Simulation summary

β-Si3N4(0001) with 6.0 NH2 and 6.0 NH per nm², band of the N-H stretch of NH bonded to two Si (one mode per cell) at the reacting site after the step N-H* + MoCl5 → N-MoCl4* + HCl, 1.5 nm² cell by PBEsol (remark: the product may have lower forms) => mean bond distance of the stretching bonds 1.028 Å
α-cristobalite SiO2(101) surface with 4.9 single silanol groups per nm², band of the Si-O stretch of OH bonded to Si (mixed with the bend of OH bonded to Si; motion of the slab's own bonds; 4 modes per cell) at the reacting site before the step O-H* + Hf(MeCp)2Me(OMe) → O-Hf(MeCp)2(OMe)* + CH4, 1.6 nm² supercell by r2SCAN+rVV10 => mean bond distance of the stretching bonds 1.630 Å, longitudinal Cartesian force constant between the bonded atoms 26.4 eV/Å², contribution of the assigned motion to the band 50 %
hydroxylated (-111) face of monoclinic-phase ZrO2 with bridge-bonded OH at an areal density of 4.5 nm⁻², band of the O-H stretch of OH bonded to two Zr (4 modes per cell) at the reacting site before the step O-H* + MoO2Cl2 → O-MoO2Cl* + HCl, 1.3 nm² supercell by r2SCAN+rVV10 => mean bond distance of the stretching bonds 0.964 Å, longitudinal Cartesian force constant between the bonded atoms 48.4 eV/Å²
2×1-reconstructed (100) face of silicon with one hydrogen atom chemisorbed on every dimer atom, band of the Si-H stretch of SiH bonded to three Si (one mode per cell) at the reacting site before the step Si-H* + BCl3 → Si-BCl2* + HCl, 1.2 nm² supercell by r2SCAN+rVV10 => mean bond distance of the stretching bonds 1.493 Å, longitudinal Cartesian force constant between the bonded atoms 16.1 eV/Å²
(10-10) face of AlN whose topmost Al atoms each carry one NH2 and whose topmost N atoms each carry one H, band of the antisymmetric N-H stretch of weakly hydrogen-bonded NH2 bonded to Al (one mode per cell) at the reacting site after the step N-H* + Hf(NMe2)4 → N-Hf(NMe2)3* + HNMe2, 0.9 nm² supercell by PBEsol (remark: the product may have lower forms) => mean bond distance of the stretching bonds 1.025 Å
clean Si0.75Ge0.25(001)-2×1, band of the symmetric Si-H stretch of SiH2 bonded to Si (one mode per cell) at the reacting site after the step Si2H6(g) → Si2H5* + H* (at the two atoms of one dimer (bare Si and bare Si)), 2.4 nm² cell by rev-vdW-DF2 (remark: the product may have lower forms) => mean bond distance of the stretching bonds 1.497 Å
hydroxylated monoclinic HfO2(-111) with terminal and bridging OH densities of 2.3 and 2.3 nm⁻² respectively, band of the O-H stretch of OH bonded to two Hf (one mode per cell) at the reacting site after the step O-H* + SiMe3(NMe2) → O-SiMe3* + HNMe2, 1.3 nm² supercell by r2SCAN+rVV10 (remark: the product may have lower forms) => mean bond distance of the stretching bonds 0.965 Å, longitudinal Cartesian force constant between the bonded atoms 47.8 eV/Å²
hydrogen-terminated Si0.5Ge0.5(100) (2×1 reconstruction, one hydrogen atom at each end of every dimer), band of the Si-H stretch of SiH bonded to three Ge (mixed with the Si-H stretch of SiH bonded to two Ge and Si; one mode per cell) at the reacting site before the step Si-H* + Hf(NMe2)4 → Si-Hf(NMe2)3* + HNMe2, 1.2 nm² supercell by rev-vdW-DF2 (remark: one random arrangement of the alloy) => mean bond distance of the stretching bonds 1.505 Å
hydroxylated α-Al2O3(0001) (15.3 bridging OH/nm²), band of the O-H stretch of OH bonded to two Al (the lower in wavenumber of 2 such; one mode per cell) at the reacting site before the step O-H* + SiMe3(NMe2) → O-SiMe3* + HNMe2, 1.4 nm² supercell by rev-vdW-DF2 => mean bond distance of the stretching bonds 0.972 Å
Ge(100)-(2×1) surface made up of H–Ge–Ge–OH dimers with all OH groups on one side of the row, band of the antisymmetric Hf-Cl stretch of Cl bonded to Hf (one mode per cell) at the reacting site after the step O-H* + HfCl4 → O-HfCl3* + HCl, 1.3 nm² supercell by rev-vdW-DF2 (remark: the product may have lower forms) => mean bond distance of the stretching bonds 2.415 Å
GaN(10-10), with one NH2 on each top Ga and one H on each top N, band of the Ga-N stretch of NH2 bonded to Ga (mixed with the antisymmetric Ga-N stretch of NH bonded to three Ga; skeletal bend at NH bonded to three Ga; 6 modes per cell), 1.0 nm² cell by r2SCAN+rVV10 => mean bond distance of the stretching bonds 1.891 Å, longitudinal Cartesian force constant between the bonded atoms 13.5 eV/Å², contribution of the assigned motion to the band 67 %